DFT results

* TaNb<sub>4</sub>Si<sub>3</sub> in C2/c, #15, neutral Nb vacancy, 32-atom cell: r²SCAN+SOC N(E) within ~0.4 eV of E<sub>F</sub> 0.543 states/eV per atom
* ThTlTe<sub>2</sub>Br(010) slab in P2<sub>1</sub>/m, #11, 8.9 Å film: N12-SX electron affinity 3.3 eV
* TiSn<sub>2</sub>TaSe<sub>8</sub> in C2/m, #12: r²SCAN+D3(BJ) N(E) within ~0.4 eV of E<sub>F</sub> 0.317 states/eV per atom
* ordered KInI<sub>0.5</sub>Br<sub>2.5</sub> in P1, #1: PET-OMAD-S+D3(BJ) (machine-learned potential) (remark: doubtful: it relaxed to a cell whose proportions differ from the given one's by over 8%) transverse elastic wave velocity in the polycrystal 1.138 km/s, θ<sub>D</sub>^el 117.9 K